PBEsol run on La₂Tl₂SSe₃ in P3m1, trigonal, lattice fixed to that of Y₂Tl₂SSe₃ finished: wavenumber of the lowest-lying optical phonon at the Brillouin zone centre (negative if imaginary) = 41.28 1/cm, relative permittivity ε_r (electronic contribution, averaged over directions) = 9.136, isotropically averaged refractive index n(λ → ∞) = 3.023, optical birefringence (extraordinary minus ordinary) = 0.178
HSE06 run on ordered Sn₀.₅Ge₀.₅C₃ in P3m1, trigonal finished: wavenumber of the lowest-lying optical phonon at the Brillouin zone centre (negative if imaginary) = 100.8 1/cm